First-principles data

Compound & Symmetry & Functional & Remark & Direct optical absorption onset E$_{onset}$ at 1 μm⁻¹ [eV] & Calculated offset of the absorption onset above the band gap [eV] & Direct optical absorption onset E$_{onset}$ at 10 μm⁻¹ [eV] & Direct-transition absorption coefficient α(589 nm) [per μm] & Theoretical maximum power conversion efficiency of a 0.5 μm thick solar cell from direct absorption [%] \\
\hline
Sm$_{2}$SeCl$_{4}$ & C2/c & r²SCAN+rVV10 shifted to the HSE06 gap & 4f levels left out & 4.18 & 0.07 & 4.28 & 0.00 & 0.0 \\
C5H9NS2 & P-1 & r²SCAN+rVV10 shifted to the HSE06 gap & - & 4.26 & 0.21 & 4.37 & 0.00 & 0.0 \\
Rb3Sr2PaSe6 & C2/m & r²SCAN+rVV10 shifted to the HSE06 gap & - & 3.24 & 0.25 & 3.30 & 0.00 & 3.3 \\
C$_{5}$H$_{3}$CdN$_{5}$O$_{2}$ & P2$_{1}$/c & r²SCAN+rVV10 shifted to the HSE06 gap & - & 3.56 & 0.07 & 4.71 & 0.00 & 1.0 \\